First-principles data

crystal	symmetry	system	functional	remark	result
W$_{3}$TaS$_{7}$Se	Pm	neutral Se-on-S antisite (site 2 of 7), 24-atom simulation cell	GFN1-xTB (tight binding)	-	density of states within about 0.4 eV of the Fermi energy 0.409 states/eV per atom
monoclinic Pb4SSeTe2	C2/m	(010) slab, film 4.4 angstroms in thickness	HSE06	-	calculated lowest direct band-gap energy E$_{dir}$ 2.080 eV
NiNbSi$_{2}$	P4/nmm	neutral Si vacancy (8-fold site), relative to the pure elements, supercell of 32 atoms	PET-OMat-S (machine-learned potential)	-	formation enthalpy 2.10 eV
NiIrSr$_{2}$	R3m	neutral Sr vacancy (site 2 of 2), 28-atom simulation cell	r2SCAN	doubtful	density of states within about 0.4 eV of the Fermi energy 0.903 states/eV per atom; net spin magnetisation per cell 3.623 Bohr magnetons
In3P2As	Pmm2	neutral In-on-As antisite, 24-atom cell, from the pure elements	LDA	doubtful: it includes the strain energy of another functional's geometry	formation enthalpy 1.91 eV
FeSeS	P2$_{1}$/c	(010) surface plane, 13.8 Å slab	HSE06	-	calculated lowest direct band-gap energy E$_{dir}$ 2.045 eV
In$_{2}$AsSb	P1	Sb-site Ge (site 1 of 2), 1 out of 8	PET-OMat-S (machine-learned potential)	-	substitution energy 0.67 eV
CaHfS3	Pnma	(100) surface, 13.9 Å film	r2SCAN	-	calculated electronic band gap 2.19 eV
BeMgGe$_{2}$P$_{3}$Sb	P1	-	r2SCAN	-	formation energy per atom -0.21 eV/atom
Cu$_{2}$Ag$_{3}$Co	P3m1	(11-20) surface plane, 4.1 Å slab	HSE06	-	spin polarization near E$_{F}$ -6.34 %; highest spin moment of any atom 2.071 Bohr magnetons
PdZr$_{6}$Te$_{2}$	P-62m	(10-10) surface plane, 13.3 Å slab	PBEsol	-	density of states within about 0.2 eV of the Fermi energy 1.071 states/eV per atom
InCdRbCl$_{6}$	P312	neutral H interstitial, 27-atom simulation cell	HSE06	-	maximum host-atom displacement 1.116 Å